Computed values

crystal, space group, measured, functional, result
CsMg2F5, I41md, -, r2SCAN meta-GGA, crystal density 3.39 g/cm^3; cohesion energy 4.60 eV atom⁻¹
SrBeSi2N4, P-62c, -, r2SCAN meta-GGA, crystal density 3.60 g/cm^3; energy relative to the most stable decomposition products -49 meV per atom; cohesion energy 5.70 eV atom⁻¹
MgFe2O4 (magnesium ferrite), R3m, "MgFe2O4 (spinel, Fd-3m): density = 4.522 g/cm³ (low-temperature form, X-ray density)", r2SCAN meta-GGA, crystal density 4.49 g/cm^3; energy relative to the most stable decomposition products 47 meV per atom; cohesion energy 5.23 eV atom⁻¹
GdFeO3-type BiRhO3, -, -, r2SCAN+rVV10, crystal density 9.92 g/cm^3; energy relative to the most stable decomposition products 25 meV per atom; cohesion energy 4.52 eV atom⁻¹